First-principles data

[LAK on r²SCAN geometries] amorphous In-Ga-Zn oxide (In:Ga:Zn = 3:1:2), O atom (bonded to 1 In and 2 Ga; 2.82 Å from the defect) at an O vacancy holding two H (charge 0; as two H on metals; the missing O was bonded to 2 In, 1 Ga and 1 Zn; nearest metals In at 2.1 Å, In at 2.1 Å, Ga at 2.3 Å, Zn at 2.8 Å and Ga at 3.3 Å) (remark: such values missed their lab check; a learned potential made the glass; includes a lasting rearrangement of the glass): ¹⁷O C_Q = 4.87 MHz